According to r2SCAN+rVV10 on r2SCAN geometries, cleavage through a sheet of Ga on Si sites in the (111) plane of CoSi2 (Fm-3m) (fluorite-type structure, 2.05 Ga per nm² or 1 per 4 primitive cells of the plane, neutral cell, cut between atomic planes 1.53 Å apart, with Si outermost on both sides) (remark: not checked against measurements) has a change in the relaxed work of separation per Ga atom (its segregation energy from the crystal to the new surface, negative if it embrittles) of -0.37 eV, a relative change in the relaxed work of separation (from the pure crystal's) of -3.1 % and a relaxed work of separation (both faces together) of 3.72 J/m².